DFT results

Crystal & System & Method & Remark & Change in adsorption energy from the clean surface (positive if weaker) [eV] \\
\hline
adsorbed NH2 on Ru(10-15) bearing 1.2 preadsorbed 2,3-dimethylbutadiene (dmbd) molecules per nm² & 1.69 nm² cell, dmbd: 2,3-dimethylbutadiene & rev-vdW-DF2 & this method missed its lab check on clean surfaces; the clean surface's cell may differ in width & 0.02 \\
CH3CH2OH(ads) on N(CH3)2-precovered Mo(110) with a N(CH3)2 areal density of 4.5 × 10^14 cm⁻² & cell cross-section 1.12 nm^2 & rev-vdW-DF2 & this method missed its lab check on clean surfaces; the layer rearranges into a higher form than its reference, and a lower one may exist; it binds differently on the clean surface & 0.60 \\
SiH3N(CH3)2 adsorbed on a Ni/Si-terminated NiSi(111) slab already carrying 1.9 dmap per nm² & 1.54 nm² cell, dmap: 1-dimethylamino-2-propoxide & optB88-vdW//rev-vdW-DF2 & the same calculation in rev-vdW-DF2 missed its lab check on clean surfaces; an adsorbed state may be short-lived; it may split as it lands; the layer has a lower arrangement that the search missed; the clean surface's cell may differ in width; it binds differently on the clean surface & 0.12 \\
Rh(acac)(CO)2 adsorbed on Rh(211) precovered with 7.3 CO per nm² & 1.78 nm² cell, acac: acetylacetonate & RPBE//rev-vdW-DF2 & the same calculation in rev-vdW-DF2 missed its lab check on clean surfaces; an adsorbed state may be short-lived; it binds differently on the clean surface & 3.19 \\